compound	symmetry	theory	elastic stiffness C11 [GPa]	elastic stiffness C12 [GPa]	elastic stiffness C13 [GPa]	elastic stiffness C22 [GPa]	elastic stiffness C23 [GPa]	elastic stiffness C33 [GPa]
ordered Zr0.5Ti0.5Si	P21/m	r²SCAN	310	77.9	82.2	265	111	233